Relaxed structures from a DFT study of W substituting for Co at the Σ3 (112)[1-10] symmetric tilt grain boundary in fluorite CoSi2

They can include metastable forms and reference structures, such as a clean host or a free molecule. Learned potentials proposed many of the starting structures, and made any amorphous part.

A periodic cell (65 Co, 132 Si and 1 W atoms), relaxed in r2SCAN with the first 27 atoms held:
198
Lattice="11.276 0 0 0 9.2068 0 0 0 24.1439" pbc="T T T"
Si 0.94 2.665 0.966
Si 4.698 2.665 0.966
Si 8.457 2.665 0.966
Co 0.94 4.941 1.145
Co 4.698 4.941 1.145
Co 8.457 4.941 1.145
Si 0.94 7.253 1.174
Si 4.698 7.253 1.174
Si 8.457 7.253 1.174
Si 0.94 2.049 22.768
Si 4.698 2.049 22.768
Si 8.457 2.049 22.768
Si 0.94 6.707 22.861
Si 4.698 6.707 22.861
Si 8.457 6.707 22.861
Co 0.94 4.336 22.952
Co 4.698 4.336 22.952
Co 8.457 4.336 22.952
Si 2.819 5.311 23.992
Si 6.578 5.311 23.992
Si 10.336 5.311 23.992
Co 2.819 7.699 24.004
Co 6.578 7.699 24.004
Co 10.336 7.699 24.004
Si 2.819 0.884 24.141
Si 6.578 0.884 24.141
Si 10.336 0.884 24.141
Co 2.819 1.858 1.995
Co 6.578 1.857 1.993
Co 10.337 1.859 1.995
Si 2.817 8.73 2.088
Si 6.576 8.729 2.089
Si 10.336 8.73 2.088
Si 2.818 4.188 2.203
Si 6.578 4.186 2.199
Si 10.337 4.188 2.203
Si 0.939 1.149 3.184
Si 4.698 1.145 3.176
Si 8.457 1.145 3.177
Co 0.939 8.071 3.245
Co 4.695 8.068 3.243
Co 8.457 8.069 3.243
Si 0.939 5.739 3.26
Si 4.695 5.736 3.259
Si 8.458 5.737 3.259
Si 2.819 2.655 4.233
Si 6.577 2.652 4.23
Si 10.336 2.656 4.234
Co 2.816 4.969 4.337
Co 6.577 4.968 4.328
Co 10.338 4.97 4.336
Si 6.576 7.28 4.343
Si 2.817 7.282 4.352
Si 10.336 7.283 4.352
Co 0.94 1.926 5.337
Co 4.7 1.916 5.323
Co 8.456 1.917 5.324
Si 0.939 4.238 5.42
Si 4.699 4.223 5.402
Si 8.456 4.224 5.402
Si 0.939 8.821 5.409
Si 4.696 8.815 5.406
Si 8.457 8.816 5.406
Si 6.578 1.15 6.409
Si 2.823 1.154 6.399
Si 10.332 1.155 6.401
Si 2.819 5.763 6.488
Si 6.576 5.763 6.479
Si 10.332 5.764 6.489
Co 2.817 8.062 6.529
Co 6.577 8.056 6.515
Co 10.337 8.063 6.53
Si 0.935 2.739 7.492
Si 4.714 2.724 7.478
Si 8.434 2.725 7.479
Co 0.937 5.048 7.608
Co 4.705 5.026 7.579
Co 8.446 5.026 7.579
Si 0.939 7.336 7.626
Si 4.699 7.314 7.616
Si 8.455 7.314 7.616
Co 2.844 1.957 8.537
Co 10.305 1.957 8.539
Co 6.574 1.937 8.563
Si 2.829 4.247 8.639
Si 6.575 4.223 8.645
Si 10.322 4.246 8.64
Si 6.574 8.832 8.64
Si 2.822 8.847 8.655
Si 10.325 8.847 8.657
Si 0.937 1.205 9.486
Si 4.7 1.17 9.562
Si 8.448 1.17 9.564
Si 4.723 5.715 9.732
Si 8.424 5.714 9.733
Si 0.936 5.752 9.745
Co 4.705 8.124 9.871
Co 8.441 8.124 9.87
Co 0.935 8.164 9.926
Si 2.889 2.619 10.719
Si 10.259 2.619 10.722
Si 2.829 7.228 10.73
Si 6.574 7.19 10.712
Si 10.316 7.227 10.73
Si 6.573 2.525 10.751
Co 6.572 4.886 10.871
Co 2.883 4.96 10.856
Co 10.263 4.959 10.856
Si 0.936 4.104 11.658
Co 4.747 1.414 11.87
Co 8.402 1.416 11.871
W 0.938 1.563 11.934
Si 4.7 3.845 11.942
Si 8.448 3.846 11.941
Si 4.707 8.274 12.107
Si 8.442 8.275 12.106
Si 0.935 8.195 12.177
Si 2.813 6.395 13.038
Si 10.332 6.395 13.037
Si 6.572 6.492 13.031
Si 6.573 1.907 13.229
Co 2.684 4.075 13.152
Co 10.464 4.075 13.153
Co 6.574 4.23 13.217
Si 2.978 1.835 13.288
Si 10.172 1.834 13.288
Co 0.934 7.213 14.132
Co 4.673 7.262 14.075
Co 8.472 7.262 14.075
Si 4.724 0.38 14.216
Si 8.423 0.38 14.215
Si 0.936 0.35 14.286
Si 0.936 4.946 14.326
Si 4.64 4.937 14.254
Si 8.508 4.936 14.254
Co 6.574 1.1 15.313
Si 2.813 3.401 15.35
Si 6.574 3.441 15.332
Si 10.334 3.399 15.35
Si 2.812 7.989 15.276
Si 6.574 7.995 15.26
Si 10.335 7.989 15.276
Co 2.847 1.069 15.369
Co 10.3 1.069 15.369
Si 4.697 6.514 16.331
Si 8.453 6.513 16.331
Si 0.936 1.869 16.431
Si 4.71 1.901 16.443
Si 8.438 1.901 16.442
Co 0.936 4.175 16.434
Co 4.684 4.208 16.398
Co 8.464 4.208 16.398
Si 0.937 6.493 16.368
Co 2.822 7.268 17.44
Co 6.575 7.279 17.422
Co 10.327 7.268 17.44
Si 2.823 0.365 17.531
Si 6.576 0.378 17.496
Si 10.329 0.365 17.53
Si 2.813 4.965 17.499
Si 6.574 4.971 17.479
Si 10.334 4.965 17.499
Si 0.937 8.044 18.523
Si 4.7 8.053 18.518
Si 8.449 8.053 18.517
Co 0.938 1.137 18.609
Co 4.705 1.151 18.608
Co 8.447 1.152 18.608
Si 0.939 3.436 18.601
Si 4.697 3.456 18.576
Si 8.455 3.456 18.576
Si 2.821 6.513 19.614
Si 6.577 6.519 19.601
Si 10.334 6.513 19.614
Si 2.82 1.919 19.688
Si 6.575 1.927 19.69
Si 10.33 1.92 19.688
Co 2.818 4.211 19.68
Co 6.577 4.216 19.669
Co 10.335 4.211 19.68
Si 0.94 0.4 20.745
Si 4.701 0.404 20.743
Si 8.456 0.403 20.742
Si 0.939 5.005 20.737
Si 4.699 5.008 20.733
Si 8.454 5.008 20.734
Co 0.94 7.297 20.689
Co 4.701 7.301 20.688
Co 8.456 7.301 20.688
Si 2.821 8.08 21.714
Si 6.579 8.084 21.716
Si 10.337 8.081 21.714
Si 2.82 3.557 21.842
Si 6.578 3.559 21.837
Si 10.336 3.557 21.842
Co 2.819 1.155 21.918
Co 6.578 1.159 21.919
Co 10.337 1.155 21.918

A periodic cell (65 Co, 132 Si and 1 W atoms), relaxed in r2SCAN with the first 27 atoms held:
198
Lattice="11.276 0 0 0 9.2068 0 0 0 24.1439" pbc="T T T"
Si 0.94 2.665 0.966
Si 4.698 2.665 0.966
Si 8.457 2.665 0.966
Co 0.94 4.941 1.145
Co 4.698 4.941 1.145
Co 8.457 4.941 1.145
Si 0.94 7.253 1.174
Si 4.698 7.253 1.174
Si 8.457 7.253 1.174
Si 0.94 2.049 22.768
Si 4.698 2.049 22.768
Si 8.457 2.049 22.768
Si 0.94 6.707 22.861
Si 4.698 6.707 22.861
Si 8.457 6.707 22.861
Co 0.94 4.336 22.952
Co 4.698 4.336 22.952
Co 8.457 4.336 22.952
Si 2.819 5.311 23.992
Si 6.578 5.311 23.992
Si 10.336 5.311 23.992
Co 2.819 7.699 24.004
Co 6.578 7.699 24.004
Co 10.336 7.699 24.004
Si 2.819 0.884 24.141
Si 6.578 0.884 24.141
Si 10.336 0.884 24.141
Co 2.818 1.851 1.994
Co 6.577 1.851 1.994
Co 10.338 1.851 1.993
Si 2.818 8.723 2.091
Si 6.577 8.722 2.09
Si 10.336 8.722 2.09
Si 2.819 4.177 2.204
Si 6.577 4.176 2.202
Si 10.337 4.176 2.202
Si 0.94 1.129 3.179
Si 4.696 1.13 3.176
Si 8.457 1.128 3.171
Co 0.939 8.052 3.243
Co 4.697 8.053 3.242
Co 8.456 8.051 3.242
Si 0.941 5.717 3.263
Si 4.697 5.717 3.263
Si 8.457 5.716 3.265
Si 2.817 2.627 4.239
Si 6.577 2.624 4.238
Si 10.339 2.626 4.236
Co 2.819 4.941 4.341
Co 6.575 4.938 4.34
Co 10.338 4.939 4.34
Si 6.576 7.248 4.34
Si 10.335 7.249 4.341
Si 2.818 7.251 4.343
Co 0.94 1.881 5.332
Co 4.695 1.88 5.331
Co 8.461 1.877 5.322
Si 0.94 4.185 5.417
Si 4.696 4.186 5.416
Si 8.457 4.182 5.405
Si 0.938 8.78 5.411
Si 4.698 8.78 5.41
Si 8.456 8.776 5.411
Si 2.815 1.112 6.421
Si 6.578 1.103 6.397
Si 10.338 1.106 6.413
Si 2.816 5.715 6.501
Si 6.572 5.711 6.498
Si 10.34 5.713 6.5
Co 2.82 8.017 6.511
Co 6.576 8.006 6.511
Co 10.334 8.012 6.512
Si 0.929 2.655 7.504
Si 4.686 2.663 7.495
Si 8.463 2.659 7.487
Co 0.941 4.96 7.604
Co 4.693 4.965 7.609
Co 8.458 4.965 7.587
Si 0.939 7.25 7.593
Si 4.695 7.256 7.604
Si 8.456 7.255 7.609
Co 6.581 1.878 8.54
Co 2.801 1.887 8.584
Co 10.333 1.873 8.574
Si 6.581 4.171 8.64
Si 2.807 8.777 8.644
Si 6.578 8.774 8.638
Si 10.334 8.772 8.645
Si 2.813 4.18 8.665
Si 10.334 4.168 8.652
Si 4.695 1.113 9.546
Si 0.93 1.1 9.625
Si 8.453 1.118 9.572
Si 8.449 5.643 9.746
Si 0.931 5.624 9.772
Si 4.702 5.649 9.762
Co 0.93 8.016 9.823
Co 4.702 8.049 9.852
Co 8.447 8.057 9.856
Si 2.803 2.524 10.73
Si 6.569 2.489 10.688
Si 10.339 2.512 10.741
Si 6.579 7.139 10.71
Si 10.331 7.146 10.696
Si 2.807 7.151 10.69
Co 6.584 4.841 10.867
Co 2.827 4.873 10.934
Co 10.304 4.856 10.864
Co 4.72 1.367 11.8
Si 4.684 3.853 11.833
Co 8.482 1.432 11.859
Co 0.909 1.546 11.913
Si 0.968 3.942 11.883
Si 8.491 3.827 11.962
Si 0.938 8.33 12.05
Si 4.651 8.271 12.068
Si 8.485 8.282 12.084
Si 2.799 6.379 12.967
Si 6.61 6.521 13.044
Si 10.326 6.529 13.037
Si 2.779 1.635 13.054
Si 6.686 1.858 13.097
Si 10.304 1.934 13.222
Co 10.41 4.247 13.228
Co 6.636 4.261 13.232
W 4.631 2.803 14.143
Co 0.964 7.321 14.057
Co 4.65 7.301 14.067
Co 8.46 7.351 14.095
Si 4.697 0.306 14.206
Si 0.902 0.444 14.182
Si 8.454 0.464 14.178
Si 0.941 5.047 14.271
Si 8.509 5.027 14.271
Si 4.806 5.176 14.325
Co 2.807 1.141 15.29
Co 10.321 1.143 15.311
Co 6.538 1.179 15.279
Si 10.332 3.474 15.346
Si 2.794 8.064 15.286
Si 6.582 8.072 15.274
Si 10.347 8.057 15.268
Si 2.714 3.501 15.438
Si 6.698 3.529 15.41
Si 0.924 6.591 16.341
Si 8.459 6.584 16.348
Si 0.92 1.93 16.425
Si 8.455 1.943 16.421
Co 0.935 4.28 16.4
Co 4.708 4.251 16.433
Co 8.495 4.277 16.441
Si 4.696 6.577 16.387
Si 4.687 1.912 16.533
Co 2.81 7.325 17.44
Co 6.574 7.336 17.434
Co 10.335 7.335 17.437
Si 2.801 0.415 17.485
Si 6.582 0.424 17.478
Si 10.329 0.422 17.493
Si 2.831 5.026 17.525
Si 6.587 5.033 17.515
Si 10.356 5.034 17.513
Si 0.932 8.1 18.53
Si 4.693 8.095 18.534
Si 8.456 8.099 18.523
Co 0.933 1.196 18.589
Co 4.69 1.18 18.62
Co 8.447 1.198 18.588
Si 0.934 3.5 18.581
Si 4.698 3.503 18.605
Si 8.462 3.498 18.597
Si 2.816 6.55 19.616
Si 6.581 6.555 19.611
Si 10.337 6.556 19.612
Si 2.808 1.953 19.696
Si 6.574 1.955 19.692
Si 10.329 1.957 19.683
Co 2.814 4.245 19.683
Co 6.576 4.249 19.682
Co 10.341 4.25 19.682
Si 0.937 0.43 20.731
Si 4.698 0.42 20.749
Si 8.457 0.429 20.728
Si 0.939 5.035 20.747
Si 4.695 5.032 20.748
Si 8.458 5.034 20.744
Co 0.939 7.328 20.693
Co 4.699 7.321 20.691
Co 8.459 7.328 20.691
Si 2.818 8.098 21.721
Si 6.58 8.1 21.721
Si 10.337 8.104 21.722
Si 2.818 3.568 21.841
Si 6.579 3.571 21.841
Si 10.337 3.571 21.839
Co 2.819 1.167 21.917
Co 6.578 1.171 21.914
Co 10.335 1.175 21.911

A periodic cell (65 Co, 132 Si and 1 W atoms), relaxed in r2SCAN with the first 27 atoms held:
198
Lattice="11.276 0 0 0 9.2068 0 0 0 24.1439" pbc="T T T"
Si 0.94 2.665 0.966
Si 4.698 2.665 0.966
Si 8.457 2.665 0.966
Co 0.94 4.941 1.145
Co 4.698 4.941 1.145
Co 8.457 4.941 1.145
Si 0.94 7.253 1.174
Si 4.698 7.253 1.174
Si 8.457 7.253 1.174
Si 0.94 2.049 22.768
Si 4.698 2.049 22.768
Si 8.457 2.049 22.768
Si 0.94 6.707 22.861
Si 4.698 6.707 22.861
Si 8.457 6.707 22.861
Co 0.94 4.336 22.952
Co 4.698 4.336 22.952
Co 8.457 4.336 22.952
Si 2.819 5.311 23.992
Si 6.578 5.311 23.992
Si 10.336 5.311 23.992
Co 2.819 7.699 24.004
Co 6.578 7.699 24.004
Co 10.336 7.699 24.004
Si 2.819 0.884 24.141
Si 6.578 0.884 24.141
Si 10.336 0.884 24.141
Co 2.816 1.858 2.003
Co 6.579 1.856 2.002
Co 10.335 1.86 2.003
Si 2.815 8.731 2.086
Si 6.575 8.73 2.092
Si 10.335 8.732 2.085
Si 2.817 4.189 2.205
Si 6.577 4.185 2.204
Si 10.337 4.191 2.209
Si 0.935 1.157 3.208
Si 4.697 1.152 3.192
Si 8.457 1.153 3.202
Si 0.936 5.739 3.249
Co 0.935 8.076 3.242
Co 4.689 8.07 3.245
Co 8.457 8.073 3.249
Si 4.693 5.737 3.257
Si 8.457 5.738 3.257
Si 2.81 2.661 4.247
Si 6.58 2.654 4.249
Si 10.335 2.664 4.247
Co 2.812 4.974 4.332
Co 6.577 4.973 4.333
Co 10.334 4.977 4.341
Si 6.572 7.285 4.34
Si 2.81 7.29 4.35
Si 10.336 7.289 4.351
Co 4.692 1.93 5.345
Co 0.93 1.946 5.376
Co 8.467 1.929 5.364
Si 0.936 4.242 5.431
Si 4.692 4.231 5.405
Si 8.453 4.226 5.417
Si 0.937 8.845 5.384
Si 4.682 8.833 5.402
Si 8.459 8.828 5.408
Si 2.819 1.18 6.437
Si 6.576 1.177 6.437
Si 10.33 1.2 6.475
Si 2.813 5.766 6.473
Si 6.57 5.773 6.485
Si 10.328 5.76 6.484
Co 2.8 8.079 6.525
Co 6.56 8.081 6.502
Co 10.358 8.074 6.527
Si 4.677 2.729 7.506
Si 8.459 2.708 7.546
Si 0.913 2.729 7.551
Co 0.942 5.032 7.608
Co 4.691 5.032 7.573
Co 8.448 5.016 7.587
Si 0.944 7.308 7.577
Si 4.691 7.327 7.59
Si 8.421 7.312 7.57
Co 2.812 1.944 8.626
Co 6.545 1.972 8.607
Si 10.324 4.253 8.646
Si 2.788 8.852 8.638
Si 6.524 8.858 8.633
Si 10.228 8.851 8.56
Co 10.326 1.953 8.697
Si 2.838 4.252 8.658
Si 6.556 4.263 8.653
Si 4.697 1.196 9.629
Si 8.33 1.221 9.712
Si 1.051 1.281 9.748
Si 1.001 5.783 9.712
Si 4.692 5.789 9.697
Si 8.397 5.774 9.716
Co 4.616 8.137 9.848
Co 8.371 8.099 9.785
Si 10.337 7.24 10.657
Si 6.533 7.279 10.727
Si 2.661 7.369 10.73
Si 6.526 2.631 10.801
Si 2.892 2.669 10.809
Si 10.351 2.849 10.843
W 10.395 0.392 10.922
Co 2.889 5.05 10.868
Co 6.499 4.996 10.86
Co 10.357 5.107 10.852
Si 0.961 4.213 11.744
Si 8.443 4.206 11.734
Co 4.707 1.452 11.925
Si 4.706 3.924 11.934
Co 8.389 1.943 11.989
Co 1.074 1.988 12.025
Si 4.702 8.329 12.096
Si 8.464 8.443 12.087
Si 0.996 8.468 12.091
Si 6.555 6.428 13.035
Co 10.344 3.992 13.097
Co 2.719 4.085 13.145
Si 2.83 6.376 13.055
Si 10.343 6.363 13.054
Si 10.36 1.677 13.205
Co 6.68 4.124 13.158
Si 2.921 1.815 13.289
Si 6.505 1.836 13.266
Co 8.454 7.292 14.036
Co 0.942 7.282 14.063
Co 4.682 7.261 14.062
Si 4.707 0.371 14.23
Si 4.699 4.936 14.242
Si 1.007 0.393 14.289
Si 8.413 0.403 14.274
Si 0.903 4.967 14.27
Si 8.506 4.971 14.261
Co 10.343 1.057 15.322
Si 2.826 3.418 15.336
Si 6.581 3.425 15.33
Si 10.338 3.393 15.312
Si 2.819 7.991 15.28
Si 6.576 7.989 15.261
Si 10.335 7.984 15.253
Co 2.856 1.086 15.377
Co 6.56 1.088 15.354
Si 0.948 6.513 16.326
Si 4.699 6.517 16.327
Si 8.453 6.518 16.314
Si 0.943 1.887 16.44
Si 8.465 1.891 16.436
Co 0.932 4.195 16.385
Co 4.703 4.217 16.382
Co 8.472 4.202 16.381
Si 4.709 1.909 16.461
Co 2.825 7.265 17.436
Co 6.578 7.271 17.421
Co 10.335 7.263 17.415
Si 2.831 0.366 17.532
Si 6.577 0.372 17.52
Si 10.339 0.368 17.504
Si 2.816 4.96 17.479
Si 6.587 4.964 17.478
Si 10.34 4.962 17.482
Si 0.937 8.046 18.51
Si 8.459 8.05 18.508
Si 4.703 8.051 18.519
Co 0.94 1.144 18.604
Co 8.461 1.148 18.601
Co 4.705 1.152 18.621
Si 0.942 3.45 18.571
Si 4.702 3.46 18.566
Si 8.461 3.455 18.567
Si 2.822 6.512 19.61
Si 6.58 6.516 19.601
Si 10.339 6.516 19.602
Si 2.818 1.922 19.688
Si 6.584 1.925 19.689
Si 10.337 1.923 19.683
Co 2.819 4.21 19.668
Co 6.582 4.214 19.667
Co 10.339 4.215 19.668
Si 0.941 0.404 20.741
Si 4.701 0.402 20.748
Si 8.46 0.404 20.739
Si 0.941 5.007 20.731
Si 4.7 5.005 20.729
Si 8.459 5.007 20.73
Co 0.941 7.301 20.683
Co 4.702 7.298 20.688
Co 8.46 7.301 20.681
Si 2.822 8.081 21.713
Si 6.582 8.081 21.712
Si 10.339 8.083 21.712
Si 2.82 3.558 21.835
Si 6.579 3.558 21.835
Si 10.338 3.559 21.835
Co 2.819 1.157 21.919
Co 6.58 1.157 21.92
Co 10.337 1.159 21.916

A periodic cell (66 Co and 132 Si atoms), relaxed in r2SCAN with the first 27 atoms held:
198
Lattice="11.276 0 0 0 9.2068 0 0 0 24.1439" pbc="T T T"
Si 0.94 2.665 0.966
Si 4.698 2.665 0.966
Si 8.457 2.665 0.966
Co 0.94 4.941 1.145
Co 4.698 4.941 1.145
Co 8.457 4.941 1.145
Si 0.94 7.253 1.174
Si 4.698 7.253 1.174
Si 8.457 7.253 1.174
Si 0.94 2.049 22.768
Si 4.698 2.049 22.768
Si 8.457 2.049 22.768
Si 0.94 6.707 22.861
Si 4.698 6.707 22.861
Si 8.457 6.707 22.861
Co 0.94 4.336 22.952
Co 4.698 4.336 22.952
Co 8.457 4.336 22.952
Si 2.819 5.311 23.992
Si 6.578 5.311 23.992
Si 10.336 5.311 23.992
Co 2.819 7.699 24.004
Co 6.578 7.699 24.004
Co 10.336 7.699 24.004
Si 2.819 0.884 24.141
Si 6.578 0.884 24.141
Si 10.336 0.884 24.141
Co 2.82 1.848 2.006
Co 6.577 1.848 2.004
Co 10.336 1.848 2.004
Si 2.818 8.72 2.091
Si 6.576 8.72 2.097
Si 10.335 8.719 2.09
Si 2.818 4.174 2.209
Si 6.577 4.172 2.211
Si 10.337 4.173 2.207
Si 0.938 1.131 3.206
Si 4.699 1.128 3.201
Si 8.454 1.128 3.203
Co 0.939 8.051 3.241
Si 0.94 5.71 3.26
Si 4.696 5.709 3.268
Si 8.454 5.71 3.266
Co 4.693 8.047 3.253
Co 8.457 8.048 3.251
Si 2.816 2.618 4.259
Si 6.576 2.615 4.263
Si 10.334 2.62 4.255
Co 2.817 4.931 4.346
Co 10.335 4.931 4.344
Si 6.575 7.243 4.346
Si 10.338 7.241 4.337
Co 6.576 4.933 4.352
Si 2.813 7.245 4.351
Co 0.935 1.887 5.379
Co 4.694 1.874 5.37
Co 8.46 1.873 5.373
Si 0.938 4.184 5.429
Si 4.694 4.174 5.428
Si 8.457 4.169 5.42
Si 0.946 8.784 5.393
Si 4.688 8.773 5.426
Si 8.461 8.77 5.42
Si 2.822 1.11 6.456
Si 6.576 1.109 6.465
Si 10.33 1.117 6.457
Si 2.817 5.691 6.499
Si 6.57 5.699 6.519
Si 10.331 5.691 6.496
Co 2.802 8.002 6.527
Co 6.572 8.009 6.515
Co 10.361 7.999 6.505
Si 0.928 2.644 7.558
Si 4.678 2.628 7.56
Si 8.455 2.621 7.563
Co 0.933 4.946 7.616
Co 4.686 4.934 7.614
Co 8.461 4.925 7.602
Si 0.94 7.229 7.607
Si 4.7 7.235 7.589
Si 8.443 7.223 7.572
Si 10.305 8.738 8.564
Si 2.799 8.752 8.644
Co 2.806 1.834 8.668
Co 10.341 1.82 8.692
Co 6.552 1.871 8.659
Si 10.326 4.137 8.68
Si 2.818 4.151 8.681
Si 6.572 4.175 8.68
Si 6.552 8.769 8.654
Si 0.982 1.092 9.694
Si 8.393 1.103 9.697
Si 0.926 5.648 9.737
Si 4.698 1.103 9.755
Si 4.685 5.667 9.763
Si 8.457 5.653 9.753
Co 4.642 8.014 9.814
Co 8.475 8.006 9.786
Co 10.39 0.211 10.726
Si 6.574 7.214 10.697
Si 10.405 7.16 10.675
Si 2.665 7.295 10.715
Si 6.58 2.547 10.827
Si 2.816 2.567 10.824
Si 10.349 2.624 10.827
Co 6.587 4.921 10.871
Co 10.356 4.935 10.891
Co 2.769 4.97 10.873
Si 4.684 4.067 11.842
Co 0.93 1.559 11.928
Si 8.435 3.983 11.9
Co 8.53 1.618 11.959
Co 4.693 1.705 12.015
Si 0.955 3.92 11.959
Si 0.911 8.426 11.986
Si 4.694 8.465 12.024
Si 8.567 8.453 12.026
Si 6.569 6.587 13.033
Si 2.825 6.54 13.056
Si 10.338 6.495 13.053
Co 10.315 4.237 13.213
Co 2.859 4.283 13.223
Co 6.539 4.3 13.216
Si 2.758 1.978 13.27
Si 6.638 1.991 13.263
Si 10.381 1.953 13.301
Co 0.929 7.368 14.049
Co 4.689 7.439 14.04
Co 8.469 7.4 14.024
Si 0.952 0.471 14.181
Si 4.698 0.548 14.173
Si 8.459 0.509 14.192
Si 0.94 5.048 14.269
Si 4.699 5.104 14.289
Si 8.442 5.065 14.265
Si 6.586 8.112 15.244
Co 2.81 1.183 15.336
Co 6.586 1.189 15.33
Co 10.345 1.159 15.344
Si 2.823 3.518 15.347
Si 6.572 3.525 15.339
Si 2.807 8.106 15.253
Si 10.338 8.086 15.256
Si 10.334 3.505 15.351
Si 0.938 6.602 16.311
Si 4.697 6.627 16.308
Si 8.46 6.611 16.301
Si 0.939 1.976 16.433
Si 4.699 1.987 16.425
Si 8.463 1.981 16.43
Co 0.939 4.288 16.411
Co 4.7 4.308 16.42
Co 8.452 4.297 16.409
Co 2.816 7.345 17.416
Co 6.581 7.348 17.406
Co 10.334 7.337 17.42
Si 2.821 0.443 17.496
Si 6.578 0.447 17.492
Si 10.337 0.434 17.506
Si 2.813 5.044 17.495
Si 6.582 5.047 17.498
Si 10.336 5.038 17.493
Si 0.939 8.106 18.515
Si 4.7 8.111 18.511
Si 8.456 8.109 18.514
Co 0.94 1.203 18.599
Co 4.699 1.207 18.594
Co 8.457 1.206 18.596
Si 0.941 3.507 18.577
Si 4.699 3.509 18.577
Si 8.456 3.51 18.574
Si 2.818 6.566 19.596
Si 6.58 6.569 19.592
Si 10.337 6.563 19.599
Si 2.819 1.968 19.684
Si 6.578 1.97 19.684
Si 10.336 1.967 19.685
Co 2.819 4.26 19.674
Co 6.577 4.262 19.674
Co 10.336 4.257 19.672
Si 0.941 0.433 20.731
Si 4.699 0.435 20.727
Si 8.458 0.434 20.729
Si 0.939 5.04 20.739
Si 4.698 5.042 20.739
Si 8.457 5.041 20.739
Co 0.941 7.333 20.687
Co 4.7 7.333 20.681
Co 8.458 7.333 20.685
Si 2.823 8.104 21.717
Si 6.579 8.103 21.717
Si 10.338 8.104 21.717
Si 2.819 3.575 21.833
Si 6.578 3.575 21.833
Si 10.337 3.575 21.833
Co 2.82 1.177 21.91
Co 6.578 1.177 21.911
Co 10.337 1.177 21.911
